Calculated properties

Compound; System; Functional; Remark; C_Q(¹¹⁵In) [MHz]
low-density amorphous InGaZnO4 (5.24 g/cm³); "In atom (bonded to 6 O; 3.33 Å from the defect) at an O vacancy holding one H (charge -1; as H on metal; the missing O was bonded to 2 Ga and 1 Zn; nearest metals Zn at 1.5 Å, Ga at 1.7 Å, Ga at 2.1 Å, In at 3.3 Å and In at 3.8 Å)"; HSE06 on r²SCAN geometries; "such values missed their lab check, which had only other elements; a learned potential made the glass; metals trap two of the electrons, and in HSE06 such forms are almost never as stable as charge +1"; -290